Simulation summary

According to DFT-LDA, Li3PSe4 (lithium tetraselenophosphate) (space group No. 121) (remark: without LO-TO splitting) has a highest phonon wavenumber at q = 0 (without LO–TO splitting) of 430 cm⁻¹.
According to DFT (PBEsol), RuIn3 (space group No. 136) (+2.4% strain along [110], no Poisson relaxation) has a calculated direct band gap of 0.460 eV.